Calculated properties

monoclinic Hf1 Pd1 Si1 [P21/m, no. 11], neutral silicon monovacancy (VSi) (next to 6 Hf and 3 Pd), periodic cell with 36 atoms
functional: r2SCAN meta-GGA
average DOS within approximately ±0.4 eV of the Fermi level: 0.346 states/eV per atom

tetragonal La2 Pd9 Zr1 [P4/mmm, no. 123], neutral antisite zirconium on the lanthanum sublattice (ZrLa), periodic cell with 24 atoms
functional: OFR2
average DOS within approximately ±0.4 eV of the Fermi level: 0.183 states/eV per atom

cubic Cu1 Pt7 [Fm-3m, no. 225], titanium on the platinum site (TiPt) (next to 2 Cu and 10 Pt), substitution level 1/28
functional: DFT (PBEsol)
average DOS within approximately ±0.4 eV of the Fermi level: 1.007 states/eV per atom

orthorhombic Mg5 Mn1 Pt6 [Immm, no. 71], neutral platinum monovacancy (VPt) (next to 6 Mg, 2 Mn and 4 Pt), periodic cell with 24 atoms
functional: r2SCAN meta-GGA
average DOS within approximately ±0.4 eV of the Fermi level: 0.263 states/eV per atom
spin polarisation near the Fermi level: -6.47 %
total magnetic moment per cell: 9.102 Bohr magnetons
largest single-site spin moment (m_max): 4.237 Bohr magnetons

rhombohedral C3 Ti2 W2 [R3m, no. 160], hafnium on the titanium site (HfTi) (3-fold site), substitution level 1/8
functional: vdW-DF3-opt1
average DOS within approximately ±0.4 eV of the Fermi level: 0.446 states/eV per atom

Co3AuSb12 [R-3]
functional: DFT-LDA
average DOS within approximately ±0.4 eV of the Fermi level: 0.441 states/eV per atom

La2Ag2O5 [C2/m], Hg substituting for Ag, 1 in 8
functional: HSE06 hybrid DFT
average DOS within approximately ±0.4 eV of the Fermi level: 0.124 states/eV per atom

MnIn2SnO6 [R3], neutral H interstitial, 40-atom cell
functional: DFT (PBEsol)
average DOS within approximately ±0.4 eV of the Fermi level: 0.044 states/eV per atom
spin polarisation near the Fermi level: -10.40 %
total magnetic moment per cell: 19.92 Bohr magnetons
largest single-site spin moment (m_max): 4.179 Bohr magnetons

monoclinic Cu1 Rb1 Te3 [C2/c, no. 15], cadmium on the copper site (CdCu), substitution level 1/6
functional: OFR2
average DOS within approximately ±0.4 eV of the Fermi level: 0.373 states/eV per atom

rhombohedral Al3 Ga1 Pd4 [R3, no. 146], neutral interstitial nitrogen atom (N_i), periodic cell with 32 atoms
functional: vdW-DF3-opt2
average DOS within approximately ±0.4 eV of the Fermi level: 0.238 states/eV per atom

trigonal Al1 C2 Ta2 Zr3 [P3m1, no. 156]
functional: HISS
average DOS within approximately ±0.4 eV of the Fermi level: 0.467 states/eV per atom

TaSi2 [P3112], Ag substituting for Ta, 1 in 9
functional: r²SCAN-L
average DOS within approximately ±0.4 eV of the Fermi level: 0.310 states/eV per atom